compound; case; theory; remark; ΔE_uptake of the ligand [eV]
m-HfO2(-111) fluorinated to 18.3 F per nm²; reaction Hf* + F* + CH3OH(g) → Hf(OCH3)* + HF(g) at a top Hf atom (originally bonded to already come out onto the surface, 6.3 Å from its site, and has 6 F), in a rebuilt form of the surface, 1.31 nm² cell; ωB97M-V//r²SCAN+rVV10; "not checked against measurements; includes a rearrangement of the surface; the surface has many rebuilt forms, and lower ones may exist; the surface is metastable, as it has a lower form"; 0.05
fluorinated α-Al2O3(0001), θ(F) = 15.3 nm⁻²; reaction Al(HCOO)* + F* + HCOOH(g) → Al(HCOO)2* + HF(g) at a top Al atom (originally bonded to 3 O and 3 F), 1.37 nm² cell; ωB97M-V//r²SCAN+rVV10; not checked against measurements; 0.60
fluorinated wurtzite ZnO(10-10), with 11.9 F per nm²; reaction Zn* + F* + SiH4(g) → ZnH* + SiH3F(g) at a top Zn atom (originally bonded to 4 F and 1 O), 1.34 nm² cell; RPBE//r²SCAN+rVV10; "not checked against measurements; a state may be metastable; the surface is metastable, as it has a lower form"; -0.25
α-AlF3(11-20); reaction Al(CH3)* + F* + Al(CH3)3(g) → Al(CH3)2* + AlF(CH3)2(g) at a top Al atom (originally bonded to 5 F), 1.39 nm² cell; RPBE//r²SCAN+rVV10; "not checked against measurements; a state may be metastable"; 1.13